Calculated properties

| Crystal | Space group | Theory | Remark | Formation enthalpy [eV atom⁻¹] |
|---|---|---|---|---|
| calcium titanium aluminum oxide Ca3TiAl2O9 | P-3m1 | r²SCAN | - | -3.09 |
| In3P2As | Immm | SevenNet-l3i5 (machine-learned potential) | - | -0.03 |
| K3CeSb2S8 | P21/c | r²SCAN | - | -1.11 |
| Cd8S6TeSe | Pm | PET-OMAD-S (machine-learned potential) | - | -0.57 |
| Ta-Co-Ni-Al compound TaCoNi2Al4 | P4/mmm | MS-B86bl | - | -0.43 |
| Sr-Pd-Sn compound SrPdSn3 | I4mm | HSE | - | -0.63 |
| Ti2Co7 | C2/m | r²SCAN | doubtful | -0.18 |
| SnSi2C2 | R3m | PET-OMAD-S (machine-learned potential) | doubtful: it includes the strain energy of another functional's geometry | 0.30 |